First-principles data

With r2SCAN+rVV10, we obtain for the reaction O-H* + AlMe3 → O-AlMe2* + CH4 (first ligand exchange) on α-cristobalite SiO2(101) with 2.4 OSiMe3 and 2.4 OH per nm² (1.63 nm² cell) (remark: this method missed its lab check on barriers) a transition-state energy above the adsorbed reactants of 0.49 eV, a TS energy relative to isolated reactants of -0.50 eV and a reverse barrier height measured from the adsorbed product state of 1.52 eV.